Crystal & Symmetry & Case & Method & Bi self-force constant (same in all directions) [eV/Å²] \\
\hline
zinc-blende GeSi & F-43m, #216 & Bi_{Ge} center, ordered approximant, net defect charge +1 e & PBEsol & 11.0 \\
zinc-blende indium(III) phosphide & F-43m, #216 & Bi_{In} center, charge state q = 0 & r2SCAN & 8.6 \\